DFT results

1. Ca₅VO₆ (C2/m): HSE06 computed least direct gap 3.19 eV
2. ordered Hf₀.₁₂₅Zr₀.₈₇₅ (P6̄m2): r²SCAN shear modulus 43 GPa, Young's modulus 113 GPa
3. Sc₅Rh (C2/m), (100) face: r²SCAN work function 3.10 eV
4. Cs2WSe4 (Pnma): a photodiode's simulation (drift-diffusion, with HSE06's gap and carriers and r²SCAN+rVV10's spectrum) bandwidth-efficiency product 0.00 GHz
5. Li8CaZn4 (I4/mmm): r²SCAN resistivity at 300 K of a square wire 8 nm wide in r2SCAN, with any correction for spin-orbit coupling 13.4 μΩ cm, Drude lifetime of the electrons at 300 K in r2SCAN, with any correction for spin-orbit coupling 9.4 fs, phonon-limited resistivity at 77 K by Ziman's formula in r2SCAN, with any correction for spin-orbit coupling 2.28 μΩ cm, plasma energy in r2SCAN, with any correction for spin-orbit coupling 6.03 eV, rise of the phonon-limited resistivity with temperature at 300 K in r2SCAN, with any correction for spin-orbit coupling 0.370 % per K, ratio of the highest to the lowest resistivity by direction in r2SCAN, with any correction for spin-orbit coupling 2.84
6. CuBSeS (Cc), temperature: 600, bands: hse06, carriers: holes, doping: 19: strained cells' stresses (r²SCAN) longitudinal modulus, as AMSET was given it 190 GPa
7. L12 Zr₃In: r²SCAN ratio of the second-greatest to the greatest of the three principal plasma energies 1, share of sunlight that a flat surface absorbs 38 %, transmittance of daylight through a film 10 nm thick 21 %, plasmonic quality −ε1/ε2 at 532 nm 0.135, reflectance at 532 nm 56 %, contrast of the reflectance between polarisations at 532 nm 0 points
8. LiYMgMoO₆ (P2₁): r²SCAN static permittivity 17.6
9. Sc2MgO (P63/mmc): Meep, on r²SCAN+rVV10 contrast of the mask's dense lines 94.5 %, mask's difference in best focus between two pitches 17.3 nm
10. BaPt₂SnBi (P2₁/m), (101) face: r²SCAN work function 2.90 eV
11. NaAu₃O₄ (Pm3̄n): r²SCANh energy of formation -0.39 eV per atom
12. Ag₂HgGeO₄ (Fmm2): r²SCAN, with independent particles film's extinction coefficient k at 248 nm 0.67, film's refractive index n at 248 nm 2.11
13. Sc₅SbSe₄ (Immm): r²SCAN+rVV10 energy of formation -1.67 eV per atom
14. ZrSnTe₄ (Cmc2₁): AMSET without the carriers' screening of phonons (r²SCAN's bands fitted to HSE06's, with spin-orbit coupling) mobility of holes at 600 K by AMSET 66 cm²/(V s), peak power factor with holes at 600 K by AMSET 10.2 μW/(cm K²), Seebeck coefficient with 10¹⁹ holes per cm³ at 600 K by AMSET 266 μV/K, peak figure of merit with holes at 600 K for an assumed lattice 0.44, mobility of holes at 600 K by AMSET along the second-best axis 68 cm²/(V s), rate at which polar phonons scatter holes in the pure crystal at 600 K 61.7 per ps
15. ordered Mg₀.₅Zn₀.₅S (P4̄m2): HSE06 with spin-orbit coupling density-of-states mass of the n side's electrons 0.25 mₑ, computed excess of its least direct gap over that gap 0.00 eV
16. Sr₃GeO (Pnma): r²SCAN density 4.53 g/cm³, energy above competing phases -17 meV/atom, cohesive energy 4.02 eV/atom